We ran r2SCAN on the (001) surface of Zr4Sc5N10 (space group C2/m) (terminated by a half-occupied layer of N over ZrN) and found that its isotropic surface stress f (tensile positive) is -0.6 N/m.
When the (100) surface of BaPd2Bi2 (space group P21/m) (ending in Bi over BaPdBi) is calculated with r2SCAN+rVV10, the isotropic surface stress f (tensile positive) is 1.3 N/m.
We ran PBE0 on N at the O position adjacent to an interstitial H atom in tetragonal germanium dioxide and found that its Eb ((N(O)–H(i)) (q = +1) formed from N(O) (q = 0) + H(i) (q = +1), positive means attraction) is 0.08 eV and its Eb ((N(O)–H(i)) (q = 0) formed from N(O) (q = -1) + H(i) (q = +1), positive means attraction) is 1.93 eV.
When the (001) surface of Cd3Mg2Se5 (space group I-4m2) (terminated by a half-occupied layer of Cd over Se and Cd, from the bulk band edges) is calculated with r2SCAN+rVV10, the electron affinity χ is 4.1 eV.
When F on O's site in ScNbO4 (space group Pnc2) (site 4c at 0.19 0.21 0.29) is calculated with r2SCAN with HSE06 band edges (remark: further charges may be stable), the zero-phonon line for hole capture in charge state 0 is 4.08 eV, the structural relaxation energy after a defect of charge 0 captures a hole is 0.87 eV, the average phonon energy for hole capture in charge state 0 is 82 meV, the lower limit on the Huang–Rhys factor for hole capture by a center of charge 0 is 10.6, the classical energy barrier for hole capture by multiphonon emission at charge 0 is 2.95 eV and the peak photon energy emitted if hole capture by the 0 charge state is radiative is 3.21 eV.
When a dilute Cu solute in NiPt3 (space group P4/mmm) is calculated with r2SCAN (remark: it replaces Pt), the E_sol at the solubility limit is 0.22 eV and the volume change of the host lattice is -3.0 Å³ per solute atom.
When a dilute Si solute in PdIn (space group Pm-3m) is calculated with r2SCAN (remark: it replaces In; with a chemical potential of -0.49 eV for the replaced atom), the solution energy referenced to the solute's elemental chemical potential is 0.16 eV.
When the (001) surface of barium pyroborate (space group P21/c) (terminated by a half-occupied layer of O over BO, B, BaO2, Ba, O, O, Ba, BaO2, B, BO, 2 O and BO) is calculated with r2SCAN, the surface energy σ is 0.5 J/m^2.